Calculated properties

Q: What does DFT-HSE06 give for In2Al3As5 (space group I-4m2) (at 4 GPa)?
A: The mean atomic volume is 23.7 Å³/atom.

Task: estimate the MACE-MPA-0 (machine-learned potential) result for BaNbNO2 (space group P4mm).
Answer: mean atomic volume 14.9 Å³/atom

Task: estimate the HSEsol result for ZrSi7 (space group Fm-3m).
Answer: mean atomic volume 14.8 Å³/atom

Q: What does PET-OMAD-S+D3(BJ) (machine-learned potential) give for Cu2GaAlTe4 (space group I-42m)?
A: The C44 is 31.60 GPa, the Poisson's ratio (Voigt–Reuss–Hill average) is 0.340, the longitudinal wave velocity of the polycrystalline aggregate is 3.903 km/s, the speed of sound (shear waves, polycrystal) is 1.924 km/s and the Debye temperature from elastic constants is 217.1 K.

Task: estimate the MACE-MPA-0 (machine-learned potential) result for Hf4AlN2Te (space group P-6m2).
Answer: C44 94.09 GPa, Poisson's ratio (Voigt–Reuss–Hill average) 0.277, longitudinal wave velocity of the polycrystalline aggregate 4.718 km/s, speed of sound (shear waves, polycrystal) 2.620 km/s and Debye temperature from elastic constants 342.9 K

Q: What does DFT-HSE06 give for Na2Li2Cd2Se3S (space group C2)?
A: The calculated Eg is 1.95 eV.

Q: What does r2SCAN+SOC give for ordered SnSe0.5Te0.5 (space group P4/nmm) (remark: doubtful: the gap is so narrow that the bands may be crossed or inverted)?
A: The calculated lowest direct bandgap is 0.086 eV.

Q: What does PET-OMat-S (machine-learned potential) give for B2CSe (space group I-42d)?
A: The lowest ω_opt(Γ) (< 0 if imaginary) is 240.5 cm⁻¹, the average κL at 300 K is 61.57 W m-1 K-1, the phonon thermal conductivity κph in the plane normal to c at 300 K is 59.13 W m-1 K-1, the lattice thermal conductivity parallel to c (300 K) is 66.44 W m-1 K-1 and the directionally averaged lattice thermal conductivity at 300 K without isotope scattering is 70.31 W m-1 K-1.

Q: What does r2SCAN+D3(BJ)-ATM give for CaSiP2O8 (space group C2/m)?
A: The electron band mass is 0.53 mₑ.

Task: estimate the r2SCAN+rVV10 result for Au2WS4 (space group I-42m).
Answer: electron band mass 0.47 mₑ

Q: What does r2SCAN+rVV10 give for Co2C (space group Pnnm) (uniaxial strain ∥ [100]: +1.2%)?
A: The mean density of states in a window of roughly ±0.2 eV centred on EF is 0.909 states/eV per atom, the strain energy per atom is 0.894 meV atom⁻¹ and the uniaxial normal stress (compression negative) is 2.811 GPa.

Q: What does DFT-PBEsol give for cubic spinel CdIn2O4 (uniaxial strain ∥ [001]: +1%)?
A: The strain energy per atom is 0.364 meV atom⁻¹ and the uniaxial normal stress (compression negative) is 0.853 GPa.